Computed values

With PBEsol on r2SCAN geometries, we obtain for Sn-for-Ru substitution in amorphous Ru70Ta30 (mean value over the sites sampled) (remark: the same calculation in r2SCAN missed its lab check; a learned potential made the glass; other atoms move most in some hops; sites were chosen for an easy hop of the host's atom) an excess activation energy of vacancy-mediated hopping over Ru's own (hop barrier difference less vacancy binding) of -1.00 eV.